Calculated properties

Calculations on a metal with a share of the trapped electrons at an O vacancy holding one H (charge -1; with two electrons trapped on metals) in a-InGaZnO (In:Ga:Zn = 2:3:1) with DFT-r2SCAN (remark: such values missed their lab check, which had only other elements; a learned potential made the glass; some sites may ionize in a larger cell; some sites aren't minima in HSE06; some sites include a lasting rearrangement of the glass; most sites are probably less stable than at charge +1) yield a size of the quadrupole coupling C_Q of ¹¹⁵In (mean over 26 sites where that is In) of 248 MHz, a size of the quadrupole coupling C_Q of ¹¹⁵In (lowest of 26 sites where that is In) of 95 MHz, a size of the quadrupole coupling C_Q of ¹¹⁵In (highest of 26 sites where that is In) of 392 MHz, a scatter (1σ) of the size of the quadrupole coupling C_Q of ¹¹⁵In (over 26 sites where that is In) of 76 MHz, a size of the quadrupole coupling C_Q of ¹¹⁵In (mean over the 6 sites where it's bonded to 3 O) of 292 MHz and a size of the quadrupole coupling C_Q of ¹¹⁵In (mean over the 14 sites where it's bonded to 4 O) of 239 MHz.

With LAK on r2SCAN geometries, we obtain for a metal with a share of the trapped electrons at an O vacancy holding one H (charge -1; with two electrons trapped on metals) in a-InGaZnO4 cooled at a rate of 270 × 10¹² K/s (remark: such values missed their lab check, which had only other elements; a learned potential made the glass; most sites may ionize in a larger cell; some sites aren't minima in HSE06; most sites include a lasting rearrangement of the glass; most sites are probably less stable than at charge +1) a size of the quadrupole coupling C_Q of ¹¹⁵In (mean over the 7 sites where it's bonded to 5 O) of 273 MHz.

With LAK on r2SCAN geometries, we obtain for the nearest metal to an H on metal at an O vacancy holding one H (charge +1) in amorphous In-Zn oxide (In:Zn = 2:1) (remark: such values missed their lab check, which had only other elements; a learned potential made the glass; some sites aren't minima in HSE06; some sites include a lasting rearrangement of the glass) a size of the quadrupole coupling C_Q of ¹¹⁵In (mean over 17 sites where that is In) of 202 MHz, a size of the quadrupole coupling C_Q of ¹¹⁵In (lowest of 17 sites where that is In) of 117 MHz, a size of the quadrupole coupling C_Q of ¹¹⁵In (highest of 17 sites where that is In) of 350 MHz, a scatter (1σ) of the size of the quadrupole coupling C_Q of ¹¹⁵In (over 17 sites where that is In) of 58 MHz, a size of the quadrupole coupling C_Q of ¹¹⁵In (mean over the 12 sites where it's bonded to 4 O and 1 H) of 192 MHz and a size of the quadrupole coupling C_Q of ¹¹⁵In (mean over the 5 sites where it's bonded to 5 O and 1 H) of 223 MHz.